Relaxed structures from a DFT study of As on B's site next to Be on B's site in BAs (F-43m)

They can include metastable forms, forms that only their symmetry keeps from distorting, and reference structures, such as a clean host or a free molecule. Many lattices were held, and may come from another functional. Learned potentials proposed many of the starting structures, and made any amorphous part.

A supercell with the defect (109 As, 106 B and 1 Be atoms, charge -1), relaxed in r2SCAN:
216
Lattice="0 14.3535 0 -14.3535 0 0 0 0 14.3535" pbc="T T T"
B -11.924 2.426 0.019
B -7.179 2.394 0
B -2.463 2.455 0.004
B -9.552 4.799 0.002
B -4.813 4.816 0
B -0.004 4.785 0.005
B -2.389 7.179 0.002
B -7.176 11.959 -0.001
B -9.567 14.345 0.008
As -8.37 1.196 1.199
As -3.616 1.217 1.198
As -10.736 3.615 1.207
As -5.991 3.599 1.197
As -1.202 3.591 1.204
As -13.158 5.982 1.198
As -8.359 5.985 1.199
As -3.592 5.987 1.197
As -10.747 8.353 1.198
As -5.982 8.369 1.196
As -1.192 8.376 1.196
As -13.11 10.718 1.153
As -8.366 10.759 1.197
As -3.601 10.751 1.195
As -10.76 13.146 1.207
As -5.983 13.158 1.195
As -1.355 13.07 1.283
As -12.954 1.38 1.45
B -7.175 0.001 2.394
B -2.438 0.035 2.4
B -9.546 2.405 2.402
B -4.799 2.406 2.392
B -11.958 4.795 2.398
B -7.175 4.789 2.396
B -2.393 4.791 2.395
B -14.352 7.179 2.393
B -9.557 7.169 2.393
B -4.79 7.172 2.395
B -11.94 9.547 2.376
B -7.172 9.568 2.393
B -2.404 9.556 2.404
Be -14.314 11.942 2.411
B -9.558 11.957 2.396
B -4.786 11.963 2.39
B -11.877 0.013 2.479
B 0 2.444 2.455
As -10.705 1.213 3.629
As -5.985 1.2 3.592
As -1.193 1.197 3.598
As -13.154 3.626 3.627
As -8.364 3.598 3.595
As -3.589 3.591 3.589
As -10.761 5.984 3.594
As -5.981 5.98 3.589
As -1.196 5.987 3.592
As -13.156 8.375 3.588
As -8.37 8.373 3.589
As -3.599 8.365 3.586
As -1.227 10.726 3.627
As -10.767 10.766 3.588
As -5.978 10.764 3.589
As -13.11 13.201 3.635
As -8.366 13.156 3.594
As -3.601 13.158 3.602
B -14.332 0.021 4.806
B -9.536 0.002 4.815
B -4.792 0.004 4.791
B -11.952 2.4 4.798
B -7.175 2.396 4.79
B -2.391 2.395 4.787
B -9.567 4.787 4.789
B -4.785 4.788 4.786
B 0 4.811 4.81
B -11.961 7.18 4.786
B -7.175 7.177 4.785
B -2.394 7.178 4.785
B -9.567 9.571 4.783
B -4.783 9.569 4.784
B -0.012 9.55 4.803
B -2.404 11.949 4.798
B -11.939 11.977 4.806
B -7.172 11.96 4.785
As -13.156 1.212 6
As -8.36 1.196 5.996
As -3.589 1.197 5.983
As -10.761 3.593 5.99
As -5.98 3.59 5.982
As -1.196 3.594 5.987
As -13.157 5.99 5.993
As -8.372 5.982 5.983
As -3.589 5.982 5.98
As -10.764 8.374 5.98
As -5.98 8.373 5.981
As -1.193 8.361 5.992
As -13.156 10.765 5.978
As -8.37 10.764 5.98
As -3.599 10.768 5.988
As -10.747 13.155 6
As -5.982 13.157 5.984
As -1.192 13.158 5.977
B -11.957 0.002 7.182
B -7.172 0.001 7.175
B -14.35 2.402 7.188
B -9.567 2.394 7.182
B -4.787 2.394 7.175
B -11.959 4.786 7.182
B -7.177 4.785 7.178
B -2.395 4.787 7.176
B -9.569 7.177 7.177
B -4.784 7.178 7.176
B -0.001 7.172 7.181
B -11.961 9.568 7.174
B -7.175 9.568 7.176
B -2.394 9.568 7.175
B -14.352 11.96 7.175
B -9.556 11.961 7.185
B -4.79 11.958 7.181
B -2.389 14.352 7.174
As -10.764 1.195 8.376
As -5.993 1.196 8.361
As -1.197 1.196 8.372
As -13.159 3.592 8.379
As -8.374 3.589 8.375
As -3.593 3.591 8.368
As -10.764 5.979 8.374
As -5.982 5.982 8.372
As -1.198 5.987 8.366
As -13.157 8.36 8.363
As -8.372 8.371 8.371
As -3.589 8.374 8.371
As -10.761 10.759 8.369
As -5.981 10.764 8.373
As -1.196 10.761 8.366
As -13.158 13.155 8.371
As -8.359 13.154 8.368
As -3.592 13.156 8.367
B -4.813 0 9.537
B 0 9.543 9.542
B -11.966 2.387 9.578
B -7.18 2.393 9.568
B -2.398 2.395 9.557
B -9.571 4.781 9.572
B -4.787 4.786 9.568
B -0.002 4.803 9.551
B -11.959 7.172 9.567
B -7.177 7.175 9.568
B -2.395 7.178 9.566
B -9.567 9.564 9.567
B -4.785 9.568 9.566
B -11.958 11.955 9.558
B -7.175 11.957 9.564
B -2.393 11.959 9.562
B -0.004 14.348 9.569
B -9.552 14.351 9.554
As -3.63 1.197 10.721
As -1.204 3.621 10.732
As -13.154 10.727 10.727
As -10.736 13.146 10.738
As -13.165 1.186 10.778
As -8.374 1.194 10.766
As -10.77 3.581 10.772
As -5.987 3.591 10.762
As -13.159 5.975 10.761
As -8.374 5.978 10.765
As -3.593 5.985 10.762
As -10.76 8.364 10.76
As -5.98 8.372 10.763
As -1.196 8.366 10.76
As -8.364 10.759 10.756
As -3.589 10.764 10.763
As -1.202 13.15 10.763
As -5.991 13.156 10.754
B -0.017 2.438 11.916
B 0 11.898 11.91
B -9.546 11.951 11.949
B -4.799 11.961 11.947
B -11.924 14.334 11.928
B -2.463 14.349 11.899
B -7.179 -0.001 11.959
B -9.575 2.386 11.968
B -4.795 2.397 11.956
B -11.966 4.776 11.966
B -7.18 4.785 11.96
B -2.398 4.796 11.958
B -14.35 7.165 11.951
B -9.567 7.171 11.96
B -4.787 7.179 11.959
B -11.952 9.555 11.953
B -7.175 9.563 11.957
B -2.391 9.566 11.958
As -1.47 1.423 12.931
As -12.953 12.902 12.972
As -13.156 8.354 13.142
As -10.705 10.724 13.141
As -3.616 13.155 13.136
As -10.774 1.185 13.168
As -5.989 1.2 13.154
As -13.165 3.576 13.167
As -8.374 3.587 13.159
As -3.63 3.632 13.156
As -10.764 5.977 13.159
As -5.993 5.992 13.158
As -1.197 5.982 13.158
As -8.36 8.357 13.157
As -3.588 8.371 13.157
As -5.985 10.761 13.153
As -1.194 10.756 13.156
As -8.37 13.154 13.158
B -4.794 0.006 14.347
As -14.316 0.081 14.271
B -14.332 9.547 14.332
B -4.792 9.563 14.349
B -11.877 11.873 14.34
B -2.438 11.953 14.318
B -11.957 7.171 14.351
B -7.172 7.179 14.352
B -9.535 9.538 14.351

A supercell with the defect (108 As, 107 B and 1 Be atoms, charge -1), relaxed in r2SCAN:
216
Lattice="0 14.3535 0 -14.3535 0 0 0 0 14.3535" pbc="T T T"
B -4.782 0.004 0.003
B -7.176 2.393 0
B -9.571 4.781 0.003
B -11.965 7.174 0.004
B -7.178 7.177 0
B -9.569 9.568 0
B -4.784 9.57 0
B 0 9.569 0
B -7.175 11.961 0
B -2.389 11.964 0.003
As -13.122 1.158 1.16
As -8.373 1.196 1.196
As -3.583 1.198 1.198
As -10.772 3.585 1.2
As -5.98 3.588 1.196
As -1.233 3.622 1.161
As -13.161 5.974 1.199
As -8.373 5.981 1.197
As -3.601 5.994 1.198
As -10.765 8.372 1.197
As -5.985 8.376 1.196
As -1.196 8.371 1.196
As -13.158 10.766 1.196
As -8.369 10.761 1.196
As -3.589 10.765 1.197
As -10.753 13.145 1.198
As -5.981 13.157 1.196
As -1.194 13.163 1.198
B -7.177 0 2.392
Be -14.35 2.393 2.392
B -9.57 2.393 2.393
B -4.783 2.392 2.392
B -11.946 4.8 2.41
B -7.177 4.784 2.392
B -2.408 4.802 2.376
B -9.561 7.185 2.395
B -4.792 7.186 2.389
B 0.001 7.176 2.393
B -11.961 9.569 2.392
B -7.177 9.569 2.392
B -2.392 9.569 2.392
B -9.561 11.954 2.389
B -4.792 11.954 2.395
B 0 11.963 2.392
B -11.944 14.337 2.375
B -2.407 14.338 2.408
As -10.771 1.198 3.587
As -5.98 1.196 3.589
As -1.231 1.16 3.623
As -13.122 3.623 3.625
As -8.374 3.588 3.589
As -3.583 3.586 3.587
As -10.753 5.992 3.587
As -5.98 5.981 3.588
As -1.194 5.976 3.587
As -13.158 8.372 3.589
As -8.369 8.376 3.588
As -3.589 8.373 3.588
As -10.765 10.766 3.588
As -5.984 10.761 3.588
As -1.196 10.766 3.588
As -3.601 13.145 3.586
As -13.16 13.164 3.587
As -8.373 13.157 3.588
B -9.57 0.003 4.781
B -11.944 2.409 4.8
B -7.176 2.393 4.784
B -2.407 2.376 4.8
B -14.337 4.802 4.801
B -9.566 4.787 4.786
B -4.781 4.781 4.78
B -11.959 7.179 4.786
B -7.175 7.177 4.784
B -2.389 7.175 4.781
B -9.569 9.57 4.784
B -4.784 9.569 4.784
B 0 9.569 4.784
B -11.965 11.964 4.781
B -7.177 11.961 4.784
B -2.394 11.96 4.786
B -0.017 14.338 4.8
B -4.786 14.352 4.786
As -13.16 1.198 5.975
As -8.373 1.196 5.981
As -3.6 1.198 5.993
As -10.753 3.586 5.993
As -5.98 3.588 5.981
As -1.194 3.587 5.976
As -13.16 5.994 5.994
As -8.371 5.981 5.981
As -3.586 5.978 5.979
As -10.765 8.374 5.982
As -5.98 8.371 5.981
As -1.196 8.372 5.981
As -13.158 10.765 5.981
As -8.374 10.766 5.981
As -3.589 10.764 5.98
As -1.194 13.146 5.993
As -10.768 13.16 5.979
As -5.982 13.157 5.981
B -11.964 0.004 7.174
B -7.177 0 7.177
B -9.56 2.395 7.185
B -4.792 2.39 7.184
B 0 2.393 7.174
B -11.959 4.787 7.179
B -7.175 4.785 7.176
B -2.389 4.782 7.174
B -14.351 7.185 7.185
B -9.569 7.177 7.177
B -4.782 7.175 7.175
B -11.961 9.57 7.177
B -7.177 9.569 7.176
B -2.392 9.569 7.177
B -9.57 11.963 7.175
B -4.784 11.961 7.176
B -0.003 11.953 7.185
B -2.394 14.352 7.179
As -10.765 1.196 8.372
As -5.984 1.196 8.376
As -1.196 1.196 8.371
As -13.158 3.588 8.372
As -8.369 3.588 8.376
As -3.589 3.588 8.373
As -10.765 5.981 8.374
As -5.98 5.981 8.372
As -1.196 5.981 8.373
As -13.158 8.376 8.377
As -8.373 8.372 8.373
As -3.588 8.372 8.372
As -10.766 10.766 8.373
As -5.981 10.765 8.372
As -1.196 10.762 8.376
As -13.158 13.157 8.372
As -8.374 13.158 8.372
As -3.589 13.157 8.374
B -9.569 0 9.568
B -4.784 0 9.569
B 0 0.001 9.568
B -11.961 2.392 9.569
B -7.177 2.392 9.569
B -2.392 2.393 9.568
B -9.569 4.784 9.57
B -4.784 4.785 9.568
B 0 4.784 9.569
B -11.961 7.177 9.57
B -7.177 7.176 9.569
B -2.392 7.177 9.568
B -9.57 9.569 9.569
B -4.784 9.569 9.568
B 0 9.569 9.569
B -11.961 11.961 9.568
B -7.176 11.962 9.569
B -2.392 11.961 9.569
As -13.158 1.196 10.766
As -8.369 1.196 10.762
As -3.589 1.197 10.765
As -10.766 3.588 10.766
As -5.984 3.588 10.761
As -1.197 3.588 10.766
As -13.159 5.98 10.766
As -8.374 5.98 10.766
As -3.589 5.98 10.764
As -10.766 8.372 10.767
As -5.981 8.372 10.765
As -1.196 8.376 10.762
As -13.157 10.761 10.761
As -8.374 10.765 10.765
As -3.588 10.766 10.766
As -10.765 13.156 10.764
As -5.98 13.158 10.766
As -1.196 13.157 10.765
B -7.175 0 11.961
B -2.389 0.003 11.962
B -9.561 2.389 11.953
B -4.792 2.395 11.952
B 0 2.392 11.962
B -11.965 4.781 11.964
B -7.178 4.785 11.961
B -2.394 4.787 11.959
B -9.571 7.175 11.963
B -4.784 7.177 11.961
B -0.003 7.185 11.953
B -11.961 9.568 11.961
B -7.177 9.569 11.961
B -2.392 9.57 11.96
B -14.35 11.953 11.952
B -9.569 11.961 11.961
B -4.782 11.963 11.962
B -11.959 14.352 11.959
As -10.754 1.198 13.146
As -3.602 3.586 13.145
As -1.194 5.993 13.146
As -13.16 13.144 13.145
As -5.981 1.196 13.158
As -1.194 1.198 13.163
As -13.162 3.586 13.165
As -8.373 3.588 13.158
As -10.768 5.978 13.16
As -5.983 5.981 13.157
As -13.159 8.372 13.158
As -8.374 8.371 13.158
As -3.589 8.374 13.157
As -10.765 10.763 13.157
As -5.98 10.766 13.158
As -1.196 10.765 13.157
As -8.371 13.157 13.157
As -3.586 13.16 13.16
B -11.946 2.375 14.338
B -2.408 2.409 14.336
B -0.018 4.8 14.339
B -14.337 14.337 14.336
B -4.787 4.787 14.351
B -2.394 7.18 14.351
B -11.959 11.959 14.352
B -9.566 14.352 14.351
